{"formula": "TaCaK5P4", "sg": "#9", "xc": "r2SCAN+rVV10", "average Bader volume of K [Å³]": 22.7, "average Bader volume of Ca [Å³]": 16.1, "average Bader volume of Ta [Å³]": 16.5, "average Bader volume of P [Å³]": 42.7}
{"formula": "Ca2FeCoB2", "sg": "P-4m2", "xc": "r2SCAN+rVV10", "net magnetic moment μ [μ_B/atom]": 0.00}
{"formula": "Pd2BaH4", "sg": "#88", "xc": "r2SCAN", "Im ε_inter at ħω = 0.5 eV": 40, "Im ε_inter at ħω = 0.75 eV": 25, "Im ε_inter at ħω = 1 eV": 15, "Im ε_inter at ħω = 1.25 eV": 21, "Im ε_inter at ħω = 1.5 eV": 12, "Im ε_inter at ħω = 2 eV": 6.9}
{"formula": "Sc3Co2Si7", "sg": "Cmmm", "xc": "r2SCAN", "worst-axis ρ_0λ [×10⁻¹⁶ Ω m²]": 27.4}
{"formula": "Tl2SrSe2O6", "sg": "#12", "xc": "r2SCAN+rVV10", "energy above the convex hull [meV per atom]": 55, "cohesion energy [eV atom⁻¹]": 4.06, "ρ [g/cm³]": 6.17, "formation enthalpy with spin-orbit coupling [eV atom⁻¹]": -1.382}
{"formula": "Sr2Ir4ZnGa3", "sg": "P-4m2", "xc": "r2SCAN", "CIELAB lightness": 80, "a*": -1, "CIELAB b*": 2, "C*": 2}
{"formula": "UICl2", "sg": "#63", "xc": "r2SCAN+rVV10", "net magnetic moment μ [μ_B/atom]": 0.75}
{"formula": "MnBaSb2", "sg": "#139", "xc": "r2SCAN+rVV10", "distance between the nearest manganese and antimony atoms [Å]": 2.76, "shortest Sb–Sb distance [Å]": 3.15, "distance between the nearest barium and antimony atoms [Å]": 3.56}
{"formula": "NdNi2P2", "sg": "I4/mmm", "xc": "r2SCAN", "bare intraband plasma frequency ħω_p [eV]": 4.45, "lowest principal unscreened plasma frequency [eV]": 4.21, "lowest plasmon energy [eV]": 17.46, "α_s (opaque sample) [%]": 47, "VLT (10 nm film) [%]": 31, "bandwidth of hyperbolic dispersion [eV]": 0.00}
{"formula": "ordered InAs0.5P0.5", "sg": "#115", "xc": "HSE06", "computed energy gap [eV]": 0.89}
{"formula": "PaLiCsSe3", "sg": "#63", "xc": "r2SCAN+rVV10", "formation energy [eV atom⁻¹]": -1.65}
{"formula": "VSbO2", "sg": "#12", "xc": "r2SCAN+U", "Im ε_inter at ħω = 0.5 eV": 24, "Im ε_inter at ħω = 0.75 eV": 23, "Im ε_inter at ħω = 1 eV": 17, "Im ε_inter at ħω = 1.25 eV": 11, "Im ε_inter at ħω = 1.5 eV": 7.5, "Im ε_inter at ħω = 2 eV": 4.1}
{"formula": "VHf5Sb2", "sg": "#140", "xc": "r2SCAN", "per-atom electron population of the occupied Sb(5p) states": 3.6, "occupied Sb 5p band center relative to the Fermi level [eV]": -3.91}
{"formula": "Co3Sb4O6F6", "sg": "#146", "xc": "r2SCAN+U", "maximum spin moment within an atomic sphere [μ_B]": 2.63}
{"formula": "MgHgSe2", "sg": "Cm", "xc": "r2SCAN+rVV10 shifted to the HSE06 gap", "computed offset of the absorption onset above the band gap [eV]": 0.09, "optical absorption edge at 10 μm⁻¹ (direct transitions only) [eV]": 2.52, "linear absorption coefficient (direct transitions, 589 nm) [per μm]": 6.1, "ideal solar cell efficiency for a 0.5 μm thick absorber with direct absorption only [%]": 29.2}
{"formula": "Al11Y", "sg": "#141", "xc": "r2SCAN", "DOS at E_F [per eV per atom]": 0.41}
{"formula": "ZnCu2TeO6", "sg": "#15", "xc": "r2SCAN", "single-crystal elastic constant C44 [GPa]": 40.6, "single-crystal elastic constant C55 [GPa]": 32.4, "single-crystal elastic constant C66 [GPa]": 33.1, "single-crystal elastic constant C15 [GPa]": 27.4, "single-crystal elastic constant C25 [GPa]": -12.3, "single-crystal elastic constant C35 [GPa]": -9.9}
{"formula": "In9Pd2Mg3", "sg": "#71", "xc": "r2SCAN", "average Bader charge of Mg [e]": 1.46, "average Bader charge of Pd [e]": -1.00, "average Bader charge of In [e]": -0.26}
{"formula": "SrAg2Rb2Br6", "sg": "#12", "xc": "r2SCAN+rVV10", "EFG tensor eigenvalue V_zz for Sr [×10²¹ V/m²]": -2.81, "Sr-site field-gradient asymmetry parameter": 0.99, "absolute value of the nuclear quadrupole coupling constant of strontium [MHz]": 20.7, "maximum strontium nuclear quadrupole resonance (NQR) frequency [MHz]": 3.16}
{"formula": "NiPd7Pt4", "sg": "P-3m1", "xc": "r2SCAN", "Ni-projected spin moment magnitude from a calculation with spin-orbit coupling [μ_B]": 1.13, "Pd-projected spin moment magnitude from a calculation with spin-orbit coupling [μ_B]": 0.26, "total spin moment M_spin with spin–orbit coupling (SOC) [μB per formula unit]": 0.26}
{"formula": "Cr2Ag5Cl12", "sg": "#12", "xc": "r2SCAN+U", "magnetic moment at the Cr site [μ_B]": 2.76}
{"formula": "RbSrPS4", "sg": "P21/m", "xc": "r2SCAN+rVV10", "average Bader volume of Rb [Å³]": 28.2, "average Bader volume of Sr [Å³]": 18.7, "average Bader volume of P [Å³]": 9.9, "average Bader volume of S [Å³]": 32.2}
{"formula": "Ti8C3ON3", "sg": "#166", "xc": "r2SCAN", "bandwidth of hyperbolic dispersion [eV]": 0.00, "average interband contribution to Im(ε) in the 800–2500 nm range": 33}
{"formula": "Zn6Ag5Mg", "sg": "#71", "xc": "r2SCAN", "real permittivity ε′ at 633 nm": -17, "imaginary relative permittivity (2nk) at 633 nm": 17}